## SrCsBr2Cl in Pm
rev-vdW-DF2 results
remark: doubtful: the cell and its end members may not have kept one structure
energy of mixing from CsSrCl3 and CsSrBr3 in the Cm structure: 0.230 meV/atom